DFT results

Crystal  Space group  Case  Functional  Remark  γ_surf [J m-2]
Nb5Ta6  C2/m  (001) face, film thickness 6.2 Å  PBEsol  -  2.87
Cu2Si2U  I4/mmm  (100) face, film thickness 7.8 Å  r2SCAN  -  1.84
Co2Ge3O8  C2/m  (110) face, film thickness 14.7 Å  r2SCAN  -  1.23
Sc3TiIr4  P4/mmm  (110) surface, 10.9 Å film  HSE06  doubtful: it includes the strain energy of another functional's geometry  2.13
TiNi2Si6  P-3m1  (10-10) surface, 6.4 Å film  HSEsol  doubtful: it includes the strain energy of another functional's geometry  1.79
AsGe2Pd6  P-62m  (10-10) face, film thickness 11.9 Å  HSE06  doubtful: it includes the strain energy of another functional's geometry  1.35
tin ditelluride (SnTe2)  P-3m1  (0001) face, film thickness 11.4 Å  PET-OMat-S (machine-learned potential)  -  0.10
europous chloride (EuCl2)  Pnma  (010) face, film thickness 6.6 Å  r2SCAN  -  0.30